DFT-LDA run on ordered CsMg₀.₅Cd₀.₅P (P4̄m2, #115), In_Cd, 1/8 substitution finished: substitution energy = 0.6 eV